DFT results

We ran DFT (r2SCAN) on calcium gold silicide (CaAu5Si2) (space group Immm, orthorhombic) ([010] axis strained uniaxially by -1%) and found that its longest Ca bond length in the first coordination shell is 3.865 Å and its mean transverse normal strain is 0.409 %.
We ran DFT (r2SCAN) on CaZn (space group Cmcm) and found that its longest Ca bond length in the first coordination shell is 3.294 Å.
We ran DFT (PBEsol) on Ca2MnS3 (space group C2/m) (at 6 GPa) and found that its longest Ca bond length in the first coordination shell is 2.719 Å and its volumetric strain is -7.294 %.
When strontium calcium phosphide (SrCaP4) (space group C2, monoclinic) (at 1 GPa) is calculated with DFT (r2SCAN), the longest Ca bond length in the first coordination shell is 3.163 Å and the volumetric strain is -2.385 %.
We ran hybrid DFT (HSE06) on barium calcium titanium oxide (BaCaTi2O6) (space group Pmm2, orthorhombic) (+1.2% (100) biaxial strain) and found that its longest Ca bond length in the first coordination shell is 2.967 Å.
We ran DFT (r2SCAN) on intermetallic Ca2In (space group Pnma, orthorhombic) (+2% (001) biaxial strain) and found that its longest Ca bond length in the first coordination shell is 4.147 Å and its lattice strain perpendicular to the (001) planes is -1.108 %.
We ran DFT (PBEsol) on BaCa3Ge4O12 (space group Pm, monoclinic) (-2.4% (100) biaxial strain) and found that its longest Ca bond length in the first coordination shell is 2.651 Å and its lattice strain perpendicular to the (100) planes is 1.516 %.
We ran DFT (r2SCAN) on Bi4Br3Ca4IO8 (space group Cm, monoclinic) (-1% (010) biaxial strain) and found that its longest Ca bond length in the first coordination shell is 2.332 Å and its lattice strain perpendicular to the (010) planes is 0.440 %.
When intermetallic Ca2Ni6Cu3Ag (space group Imm2, orthorhombic) ([001] axis strained uniaxially by +1.5%) is calculated with DFT (r2SCAN), the longest Ca bond length in the first coordination shell is 3.295 Å and the mean transverse normal strain is -0.406 %.
When intermetallic Ca3Mg (space group Cmcm, orthorhombic) is calculated with DFT (r2SCAN), the longest Ca bond length in the first coordination shell is 4.336 Å.
We ran DFT (r2SCAN) on Ca4F4STe (space group Cmmm, orthorhombic) ([010] axis strained uniaxially by +1.2%) and found that its longest Ca bond length in the first coordination shell is 2.334 Å and its mean transverse normal strain is -0.244 %.
When strontium calcium bromide (Sr2CaBr6) (space group C2/m, monoclinic) ([001] axis strained uniaxially by +1.5%) is calculated with HSE06+D3, the longest Ca bond length in the first coordination shell is 2.942 Å and the mean transverse normal strain is -0.301 %.
We ran hybrid DFT (HSE06) on Ca2GeS4 (space group P21/m, monoclinic) ([001] axis strained uniaxially by +1.2%) and found that its longest Ca bond length in the first coordination shell is 3.000 Å and its mean transverse normal strain is -0.316 %.
We ran DFT (r2SCAN) on CaCuO2 (space group Cmmm) (at 16 GPa) and found that its longest Ca bond length in the first coordination shell is 2.427 Å and its volumetric strain is -9.935 %.
We ran hybrid DFT (HSE06) on Ca2O8Si3 (space group C2/m, monoclinic) (+1% (001) biaxial strain) and found that its longest Ca bond length in the first coordination shell is 2.493 Å and its lattice strain perpendicular to the (001) planes is -0.843 %.